Computed values

Formula & Space group & Method & Density of states N(E) averaged over approximately E_F ± 0.4 eV [states/eV per atom] \\
\hline
ordered La₅Ge₁.₅Si₁.₅ & P-62m & DFT (PBE) & 0.984 \\